Formula  Symmetry  System  Functional  Result
SrSiN₂  P2₁/c  neutral V_{N} defect (3-fold site), calculated in a cell of 32 atoms  GGA-PBEsol  mean outward shift of the defect site's first shell of neighbours -0.204 Å; largest shift of a host atom 0.311 Å
TiNI  -  sheet  GGA-PBEsol  lattice constant a 3.489 Å; lattice constant b 3.939 Å; height between the outermost atoms 5.726 Å
C15 Laves phase BaRh₂  -  La_{Ba} defect, 1 of 8 replaced  SevenNet-l3i5 (machine-learned potential)  substitution energy -1.6 eV
BN  -  (110) film, approximately 9 Å thick, with Al on the outermost B sites  GGA-PBE  mean distance to the nearest neighbour 1.597 Å; height between the outermost atoms 8.247 Å; distance from a replaced site to the nearest atom of the rest of the film 1.802 Å